free-standing (011) slab of polar orthorhombic (Pca21) HfO2 with 8 cation layers, slab at +1.5% equibiaxial strain, polar axis along [001], coverage of 1 OH⁻ (positive face) and 1 H⁺ (negative face) per 38 Å² by r2SCAN on r2SCAN+rVV10 geometries (remark: not checked against measurements; sensitive to the arrangement of H) => vacuum level at the polarization's positive face minus that at its negative face 1.58 eV
a free-standing (101) film of 8 cation layers cut from polar orthorhombic (Pca21) ZrO2, polar axis c, with 1 × (NH2⁻ added on the positive face and H⁺ added on the negative face) per 37 Å² cell by HSE06 on r2SCAN+rVV10 geometries (remark: not checked against measurements; sensitive to the arrangement of H) => vacuum level at the polarization's positive face minus that at its negative face 0.25 eV, change in ionisation energy from the bare film (from the bulk band edge, mean of both faces) -0.57 eV